DFT results

* C2Ge3Si4Sn in #8: GFN1-xTB (tight binding) near-Fermi-level density of states (DOS, window half-width ≈ 0.4 eV) 0.218 states/eV per atom